Computed values

At the ωB97X-D3(BJ) level, gaseous MoO(N(CH3)2)Cl3 shows a molecular dipole moment of 6.67 D. According to HSE06 on r2SCAN geometries, an O atom (bonded to 3 In and 1 Zn; 2.92 Å from the defect) at interstitial H (charge -1; as H on metal; nearest metals Ga at 1.6 Å, Zn at 1.8 Å, Ga at 3.0 Å, Zn at 3.2 Å and Ga at 3.3 Å) in low-density amorphous InGaZnO4 (5.24 g/cm³) (remark: such values missed their lab check; a learned potential made the glass; usually not the lowest form at this charge) has a ¹⁷O quadrupolar coupling constant C_Q of 1.71 MHz. At the rev-vdW-DF2//r2SCAN+rVV10 level, the reaction SiMe3(NEt2) → C7H18NSi* + H* (by C-H scission; SiMe3(NEt2) = (diethylamino)trimethylsilane) on bare Mo(110) (1.12 nm² cell) (remark: not checked against measurements) shows an energy change of reaction from isolated reactants to adsorbed products of -1.54 eV. At the r2SCAN+rVV10 level, the reaction [C2H3O2]* + MoCl5 → Cl* + [C2H3O2]MoCl4* at a full inhibitor layer of acetic acid (bound by AcOH → C2H3O2* + ½ H2; 6.7 per nm²) on bare Cu(111) surface (1.48 nm² surface unit cell) (remark: an unconfirmed saddle) shows a d(Mo–O) of the reacting pair at the TS of 2.70 Å, a d(Mo–Cl) of the reacting pair at the TS of 2.29 Å and a d(Cl–Cu) of the reacting pair at the TS of 4.74 Å.